Computed values

We ran r2SCAN on HfPt5P [No. 123] and found that its magnetic moment is 0.00 Bohr magnetons per atom.

When MgMn4Co2Ni3 [Pm] is calculated with r2SCAN, the magnetic moment is 1.81 Bohr magnetons per atom.

We ran PBEsol on CoOsIr2 [No. 164] and found that its mass density is 19.84 g/cc and its total DOS at the Fermi energy is 1.06 per eV per atom.

We ran PBE on TaCuAl [Cmcm] and found that its ΔEf is -0.28 eV per atom.

We ran r2SCAN on LuNi4B [No. 191] and found that its G-modulus is 86.7 GPa and its tensile modulus is 225 GPa.

We ran optB86b-vdW on SrCaBr4 [P2/c] and found that its mass density is 3.60 g/cc and its formation energy with respect to competing phases is 30 meV/atom.

We ran r2SCAN on Li6MgPb2 [P3m1] and found that its ΔEf is -0.36 eV per atom.

We ran r2SCAN+U on RaBaFeTeO6 [No. 66] and found that its ΔEf is -2.23 eV per atom.